Ba2SO (P4/mmm, no. 123); PET-OMAD-S (machine-learned potential) (remark: doubtful: the cell and its end members may not have kept one structure); ΔH_mix relative to BaS (Fm-3m) and BaO (Fm-3m): 210.8 meV/atom